Calculations on a nearest-neighbor Ta_{Hf}–Si_{Hf} pair in monoclinic hafnium oxide (energetically preferred configuration in each charge state) with r²SCAN (remark: not checked against measurements) yield a relaxation volume (charge +1, Fermi level at the valence band top) of -4.6 Å³, a relaxation volume (charge +1, Fermi level at the conduction band bottom) of -3.7 Å³, a slope of the formation energy with tensile biaxial strain in the (001) plane (charge +1, Fermi level at the valence band top) of 156 meV/% and a slope of the formation energy with tensile strain under uniaxial stress along [100] (charge +1, Fermi level at the valence band top) of 26 meV/%.
Calculations on a nearest-neighbor S_{C}–B_{Si} pair in 4H-silicon carbide (energetically preferred configuration in each charge state) with r²SCAN (remark: not checked against measurements) yield a relaxation volume (charge 0) of 3.3 Å³, a slope of the formation energy with tensile biaxial strain in the (001) plane (charge 0) of -60 meV/%, a slope of the formation energy with tensile strain under uniaxial stress along [100] (charge 0, minimum over orientations) of -28 meV/% and a slope of the formation energy with tensile strain under uniaxial stress along [100] (charge 0, maximum over orientations) of -17 meV/%.